ωB97M-V//ωB97X-D3(BJ) run on gaseous SiF3(py), name: trifluoro(pyridine)silicon (remark: not checked against measurements) finished: adiabatic ionization energy = 5.79 eV
r2SCAN-D4//PBE0-D3(BJ) run on gas-phase reaction SbMe2(SMe) → SbMe2 + SMe (remark: not checked against measurements) finished: bond dissociation enthalpy at 298 K = 239.5 kJ/mol
HSE06 run on wurtzite-structure AlN containing 8.33 at.% gallium and 8.33 at.% gadolinium relative to total cations, stress-free, Al₄₀Ga₄Gd₄N₄₈ SQS supercell, one configuration finished: static permittivity perpendicular to c (at fixed strain) = 8.68, static permittivity along c (at fixed strain) = 10.18
PBEsol on r2SCAN+rVV10 geometries run on rutile TiO2 with 1 Sc for Ti and 1 Cl for O in 8 formula units, lowest arrangement found, stress-free, space group Cm, the ideal rutile cell's axes a ≤ b (remark: not checked against measurements) finished: mean Born effective charge of O along a = -2.84 e, mean Born effective charge of O along b = -2.81 e, mean Born effective charge of O along c = -3.33 e, mean Born effective charge of Cl along a = -1.32 e, mean Born effective charge of Cl along b = -1.33 e, mean Born effective charge of Cl along c = -1.61 e